Calculated properties

Compound	Case	Functional	Remark	Highest filled level relative to the vacuum (on the atom's side) [eV]	Lowest empty level relative to the vacuum (on the atom's side) [eV]
one Pd atom on free-standing monolayer h-BN with a V_B + 3 O complex (single B vacancy, 3 rim atoms replaced by O)	as adsorbed, periodic sheet model with 71 atoms	HSE06+rVV10 on r²SCAN+rVV10 geometries	-	-5.32	-2.13
one Cs atom on free-standing pristine hexagonal bilayer SiO2	where it lands, in a periodic sheet of 84 atoms	r²SCAN+rVV10	-	-1.86	-1.72
one Rh atom on a suspended 1H-MoS2 monolayer having a single upper-face S vacancy, with 2% biaxial tensile strain	where the adatom comes to rest from above, 2D periodic sheet model with 80 atoms	HSE06+rVV10 on r²SCAN+rVV10 geometries	-	-6.15	-4.65
V single atom on pristine 1T-phase HfSe2 monolayer, free-standing	as adsorbed, periodic sheet model with 48 atoms	HSE06+rVV10 on r²SCAN+rVV10 geometries	the spin state depends on the k-mesh	-4.81	-4.52
one Hf atom on free-standing monolayer GaS with one S vacancy in the upper face	where it lands from above, in a periodic sheet of 63 atoms	r²SCAN+rVV10	-	-5.18	-3.90
single Li atom on freestanding pristine monolayer InSe	as adsorbed, periodic sheet model with 64 atoms	r²SCAN+rVV10	the spin state depends on the k-mesh	-3.92	-3.86
Ir adatom on freestanding h-BN (monolayer) with a four-atom pore, made by removing one N and its three neighbours, with each of the 6 rim atoms capped by a single H	as adsorbed, periodic sheet model with 74 atoms	HSE06+rVV10 on r²SCAN+rVV10 geometries	-	-5.45	-3.13
one Ca atom on suspended single-layer 1H-WSe2 with two vertically aligned Se vacancies, one per face	as adsorbed, periodic sheet model with 79 atoms	HSE06+rVV10 on r²SCAN+rVV10 geometries	-	-4.45	-3.21
one Au atom on free-standing monolayer h-BN with a six-atom hole (one ring) whose 6 rim atoms each carry one H	where it lands, in a periodic sheet of 72 atoms	HSE06+rVV10 on r²SCAN+rVV10 geometries	-	-5.44	-3.73
one Bi atom on suspended single-layer 1H-MoSe2 with two vertically aligned Se vacancies, one per face	as adsorbed, periodic sheet model with 79 atoms	r²SCAN+rVV10	-	-5.27	-4.91
isolated Ni atom on free-standing monolayer h-BN with a 55-77 Stone-Wales defect	where the adatom comes to rest from above, 2D periodic sheet model with 72 atoms	HSE06+rVV10 on r²SCAN+rVV10 geometries	the atom heals the defect	-4.86	-2.27
one Cs atom on free-standing pristine monolayer 1H-MoSe2	where it lands, in a periodic sheet of 81 atoms	r²SCAN+rVV10	the spin state depends on the k-mesh	-2.93	-2.85
one Mo atom on free-standing monolayer 1H-MoTe2 with two Te vacancies, one in each face and as close as they can be	where it lands, in a periodic sheet of 61 atoms	HSE06+rVV10 on r²SCAN+rVV10 geometries	-	-5.04	-4.16
single K atom on freestanding pristine monolayer InSe	as adsorbed, periodic sheet model with 64 atoms	HSE06+rVV10 on r²SCAN+rVV10 geometries	the spin state depends on the k-mesh	-3.36	-3.21
Mn single atom + V_Te(top) in free-standing 1H-MoTe2 monolayer	where the adatom comes to rest from above, 2D periodic sheet model with 62 atoms	HSE06+rVV10 on r²SCAN+rVV10 geometries	-	-5.21	-3.84
single Bi atom on freestanding 1T-PtSe2 monolayer with one Se vacancy in the top Se layer	where the adatom comes to rest from above, 2D periodic sheet model with 47 atoms	r²SCAN+rVV10	-	-5.36	-5.21
one Cu atom on suspended single-layer 1H-MoSe2 with two vertically aligned Se vacancies, one per face	as adsorbed, periodic sheet model with 79 atoms	HSE06+rVV10 on r²SCAN+rVV10 geometries	-	-5.21	-4.08
single Ru atom on unsupported 1H-phase MoSe2 monolayer with one substitutional O at an upper-face Se site	where the adatom comes to rest from above, 2D periodic sheet model with 81 atoms	HSE06+rVV10 on r²SCAN+rVV10 geometries	-	-5.24	-3.80
single Ni atom on freestanding 1T-HfSe2 monolayer with one Se vacancy in the top Se layer	where the adatom comes to rest from above, 2D periodic sheet model with 47 atoms	HSE06+rVV10 on r²SCAN+rVV10 geometries	-	-6.21	-4.73
single K atom on unsupported 1H-phase MoS2 monolayer with one substitutional O at an upper-face S site	where the adatom comes to rest from above, 2D periodic sheet model with 81 atoms	r²SCAN+rVV10	the spin state depends on the k-mesh	-3.71	-3.64
Ru single atom + 2 V_S (adjacent, both top layer) in free-standing 1H-WS2 monolayer	where the adatom comes to rest from above, 2D periodic sheet model with 79 atoms	HSE06+rVV10 on r²SCAN+rVV10 geometries	-	-5.62	-4.13
Al adatom on free-standing 1H-WS2 monolayer with a W monovacancy	as adsorbed, periodic sheet model with 80 atoms	r²SCAN+rVV10	the spin state depends on the k-mesh	-5.75	-5.20
Al single atom + V_Se(top) in free-standing 1H-MoSe2 monolayer	where the adatom comes to rest from above, 2D periodic sheet model with 80 atoms	r²SCAN+rVV10	-	-5.44	-4.60
one Cr atom on a free-standing trigonal-prismatic (1H) WS2 monolayer with two adjacent S top-bottom pairs missing	as adsorbed, periodic sheet model with 77 atoms	HSE06+rVV10 on r²SCAN+rVV10 geometries	-	-5.71	-4.46
one Mg atom on free-standing monolayer 1H-MoTe2 with one Te vacancy in the upper face	where it lands from above, in a periodic sheet of 62 atoms	HSE06+rVV10 on r²SCAN+rVV10 geometries	-	-5.15	-3.82
one Sc atom on a free-standing h-BN sheet, one layer thick, with a 21.8° grain boundary built from 5-7 dislocation cores with B-B bonds	where the adatom comes to rest from above, 2D periodic sheet model with 96 atoms	HSE06+rVV10 on r²SCAN+rVV10 geometries	the cell has a second, opposite boundary	-3.59	-2.24
single Rh atom on freestanding pristine hexagonal bilayer SiO2	as adsorbed, periodic sheet model with 84 atoms	r²SCAN+rVV10	-	-3.98	-2.63
single Co atom on unsupported 1H-phase WS2 monolayer with one substitutional O at an upper-face S site	where the adatom comes to rest from above, 2D periodic sheet model with 81 atoms	HSE06+rVV10 on r²SCAN+rVV10 geometries	-	-4.41	-3.68
single Pt atom on freestanding 1T-PtSe2 monolayer with one Se vacancy in the top Se layer	where the adatom comes to rest from above, 2D periodic sheet model with 47 atoms	r²SCAN+rVV10	-	-5.91	-4.28
one Cs atom on free-standing pristine monolayer 1H-WSe2	where it lands, in a periodic sheet of 81 atoms	HSE06+rVV10 on r²SCAN+rVV10 geometries	the spin state depends on the k-mesh	-2.60	-2.36
single Pd atom on freestanding 1T-PtS2 monolayer with one S vacancy in the top S layer	where the adatom comes to rest from above, 2D periodic sheet model with 47 atoms	r²SCAN+rVV10	-	-6.42	-4.49
one Pb atom on suspended single-layer 1H-MoS2 with two vertically aligned S vacancies, one per face	as adsorbed, periodic sheet model with 79 atoms	HSE06+rVV10 on r²SCAN+rVV10 geometries	-	-5.53	-4.53